Computed values

* α-cristobalite SiO2(101) surface with 4.9 single silanol groups per nm², band of the O-H stretch of hydrogen-bonded OH bonded to Si (one mode per cell) at the reacting site before the step O-HfCl3* + NH3 → O-HfCl2(NH2)* + HCl (earlier: HfCl4 binds at O-H and loses Cl as HCl), A_cell = 1.6 nm²: r2SCAN+rVV10 (remark: such values missed their lab check in r2SCAN+rVV10) harmonic frequency 3634 cm-1, harmonic vibrational frequency upon H-to-D isotopic substitution 2647 cm-1
* adsorbate-free Ir(111), band of the antisymmetric deformation of CH3 bonded to Al (2 modes per cell) at the reacting site before the step Cl* + AlMe2* → AlMe2Cl (earlier: AlMe2Cl monomer dissociates at its bond to Cl), A_cell = 1.0 nm²: DFT (PBEsol) (remark: such values missed their lab check in r2SCAN+rVV10) harmonic band position averaged over modes with intensities as weights 1365 cm-1